Calculated properties

compound; method; result
single C adatom on uncoated NiAl(110); r²SCAN+rVV10; "shortest interatomic distance to Ni at the equilibrium adsorption site (lowest in energy) 1.81 Å; adatom height at the lowest-energy site, relative to the outermost atom of the clean surface 0.32 Å; Bader charge at the most stable site -1.98 e; adatom spin moment magnitude (Hirshfeld) at the preferred adsorption site 0.00 μB"
isolated Pd adatom at the A-type step (square microfacet) of Ni(111); RPBE; "first-neighbor distance to Ni at the foot of the step 2.55 Å; QTAIM charge at the foot of the step -0.22 e; Hirshfeld local magnetic moment magnitude at the bottom of the step 0.24 μB"